Q: What does r2SCAN-D4//ωB97X-D3(BJ) give for gaseous MoCl2(PMe3) (name: dichloro(trimethylphosphine)molybdenum) (remark: not checked against measurements; a ground state's spin is unsure)?
A: The AEA is 0.90 eV and the negative-ion vertical detachment energy is 1.56 eV.

Q: What does rev-vdW-DF2 give for Mn_2 on clean monoclinic HfO<sub>2</sub>(-111) (lowest form found, unreacted with the surface) (remark: the same calculation in r2SCAN+rVV10 missed its lab check; rests on an intact structure that is metastable against reacting with the surface)?
A: The energy gain per atom on clustering of isolated adatoms (positive if clustering is favourable) is 0.37 eV and the detachment energy of one atom to an isolated adatom is 0.73 eV.